First-principles data

3C-SiC (F-43m), Cu on Si's site, in its lowest form at each charge; HSE06 hybrid DFT (remark: the spin is unsure; it may have changed its form; not checked against measurements); change in formation energy at +1% strain under uniaxial stress along [110] in the most favourable orientation (charge -1, Fermi level at the valence band top): -139 meV
zinc-blende SiGe (F-43m), mercury on the silicon site, ordered alloy, lowest-energy configuration for each charge state; HSE06 hybrid DFT (remark: the spin is unsure; it may have changed its form; not checked against measurements); change in formation energy at +1% strain under uniaxial stress along [110] in the most favourable orientation (charge 0): -94 meV